When lutetium scandium tantalum oxide (LuScTa2O8) (space group P2, monoclinic) (uniaxial strain ∥ [001]: +2.25%) is calculated with GGA-PBE, the longest distance from Lu to its first shell of neighbours is 2.288 Å and the mean transverse strain is -0.680 %.
When M'-LuTaO4 (space group P2/c, monoclinic) (biaxial ε∥ = +3%, (001) plane) is calculated with GGA-PBEsol, the longest distance from Lu to its first shell of neighbours is 2.763 Å and the strain normal to the (001) plane is -1.661 %.
When the Lu-V-In compound LuVIn (space group Fmm2, orthorhombic) is calculated with GGA-PBEsol, the longest distance from Lu to its first shell of neighbours is 3.594 Å.
When LuAlO3 (space group R3c) (+0.8% biaxial strain in the (0001) plane) is calculated with GGA-PBEsol (remark: doubtful), the longest distance from Lu to its first shell of neighbours is 2.411 Å.